1. MnCoNiIn (F-43m): r²SCAN Im ε_inter at ħω = 0.5 eV 12, Im ε_inter at ħω = 0.75 eV 1.7, Im ε_inter at ħω = 1 eV 3.2, Im ε_inter at ħω = 1.25 eV 9.4, Im ε_inter at ħω = 1.5 eV 15, Im ε_inter at ħω = 2 eV 18
2. La3OS2 (No. 164): r²SCAN Im ε_inter at ħω = 0.5 eV 52, Im ε_inter at ħω = 0.75 eV 28, Im ε_inter at ħω = 1 eV 14, Im ε_inter at ħω = 1.25 eV 8.0, Im ε_inter at ħω = 1.5 eV 5.7, Im ε_inter at ħω = 2 eV 2.2
3. Mo6NbHf (No. 38): r²SCAN Im ε_inter at ħω = 0.5 eV 73, Im ε_inter at ħω = 0.75 eV 44, Im ε_inter at ħω = 1 eV 41, Im ε_inter at ħω = 1.25 eV 39, Im ε_inter at ħω = 1.5 eV 32, Im ε_inter at ħω = 2 eV 27
4. GaZn4Ag8 (No. 12): r²SCAN Im ε_inter at ħω = 3 eV 6.3, Im ε_inter at ħω = 5 eV 3.4